Simulation summary

## the gas-phase dissociative ionization e⁻ + SiHFBr2 → SiHBr2 + F⁺ + 2 e⁻
ωB97M-V//ωB97X-D3(BJ) results
remark: not checked against measurements
reaction threshold energy from thermochemistry at 0 K: 23.95 eV

## α-Al₂O₃(0001)-supported Au_6 cluster (bare support), not reacted with the substrate
rev-vdW-DF2 results
remark: the same calculation in r2SCAN+rVV10 missed its lab check; the flat form isn't level
energy of the heaped or upright form less the flat-lying form: 0.44 eV

## non-crystalline In–Ga–Zn oxide with [In]:[Ga]:[Zn] = 1:3:2, O atom (bonded to 3 Ga; 2.98 Å from the defect) at an O vacancy holding one H (charge +1; as H on metal; the missing O was bonded to 2 Ga and 1 Zn; nearest metals Ga at 1.9 Å, Zn at 1.9 Å, Ga at 2.4 Å, Ga at 3.7 Å and Zn at 3.9 Å)
r2SCAN meta-GGA results
remark: not checked against measurements; a learned potential made the glass; without the cell's charged background, about 0.2 eV higher per unit of positive charge; with the core hole its sign may differ
initial-state chemical shift of the O 1s binding energy from its mean in the defect-free film: 0.54 eV
O 1s binding energy shift in the initial-state approximation, relative to the same atom without the defect: 0.21 eV

## reaction Ru(EtCp)(dmpd)* → Ru(EtCp)* + dmpd* on Ru(10-11), dmpd: 2,4-dimethylpentadienyl
harmonic transition-state theory on r2SCAN+rVV10//rev-vdW-DF2 results
remark: the same calculation in rev-vdW-DF2 missed its lab check on barriers; the path may rise further; only an estimate, as no saddle converged
log10 k_fwd (s⁻¹) at 200 °C: 8.8
log10 k_fwd (s⁻¹) at 300 °C: 9.5
log10 k_fwd (s⁻¹) at 400 °C: 10.0
log10 of the reverse rate coefficient in s⁻¹ per surface site at 300 °C, for unit coverages of the reacting species: -22.7
log10 of the probability of reaction per surface impingement from the gas at 300 °C: 0.0

## HfZrO₄ (HZO) [No. 7], Pt_Hf center, total magnetic moment 1 μB for q = -3 and 0 μB for q = -4
HISS results
remark: it has rearranged away from the named sites; one charge is never the lowest (negative U); such values missed their lab check
vertical PL energy, conduction band electron captured by the defect at q = -3: 0.32 eV
vertical excitation energy from the defect level to the CBM, initial charge state -4: 3.62 eV

## aqueous cleavage of the Si-O bond of Si(OSiH3)2(CH3)-OSiH3 (a cluster model of a low-k organosilicate) by water (helped by F⁻), with 3 extra explicit water molecules and 1 M etchant, via an associative route
LC-ωPBE-D3(BJ)/SMD//B3LYP-D4 results
remark: this method missed its lab check
Gibbs free energy of the reactant complex relative to the separated reactants at 25 °C: 31.4 kJ mol⁻¹
first transition-state free energy referenced to the reactants at infinite separation (silicon–oxygen bond formation, 25 °C): 75.2 kJ mol⁻¹
G(adduct intermediate) − G(separated reactants) at 25 °C: 69.5 kJ mol⁻¹
Gibbs free energy ΔG at 25 °C of the second transition state, in which the Si–O bond breaks and H is transferred, referenced to infinitely separated reactants: 109.9 kJ mol⁻¹
Gibbs free energy change from the separated reactants to the product complex at 25 °C: 23.3 kJ mol⁻¹

## H-terminated Si(111) (one H per surface Si atom), ordered monolayer of the alkene C14H28 (Si-H* + R-CH=CH2 → Si-CH2CH2R*, R = dodecyl), coverage 3.13 molecules nm⁻², 2 per surface cell
rev-vdW-DF2 results
remark: this kind of calculation missed its lab check; such tilts were far too large
average inclination of the tails to the substrate normal: 57.5 degrees

## the gas-phase reaction SrF2 → SrF + F
ωB97M-V//PBE0-D3(BJ) results
remark: not checked against measurements
BDE_298: 575.8 kJ mol⁻¹
reaction free energy at 298 K and 1 bar: 542 kJ mol⁻¹
reaction free energy at 500 K and 1 bar: 519 kJ mol⁻¹
reaction free energy at 700 K and 1 bar: 495 kJ mol⁻¹